Q: What does r2SCAN+U give for Cr2WO4Cl4 (No. 141)?
A: The maximum altermagnetic spin splitting is 0.27 eV, the mean altermagnetic spin-splitting energy ⟨ΔE⟩ is 0.045 eV and the E(lowest non-altermagnetic order) − E(lowest altermagnetic order) is 2.7 meV per magnetic atom.

Q: What does r2SCAN give for Ba4Mn2Hf2O11 (No. 131)?
A: The maximum altermagnetic spin splitting is 0.84 eV, the mean altermagnetic spin-splitting energy ⟨ΔE⟩ is 0.325 eV and the E(lowest non-altermagnetic order) − E(lowest altermagnetic order) is 7.9 meV per magnetic atom.